## Al1 As1 Bi1 Ga1 (space group I212121), keeping the GaAlAsSb lattice
HSE06 hybrid DFT results
computed band gap: 0.89 eV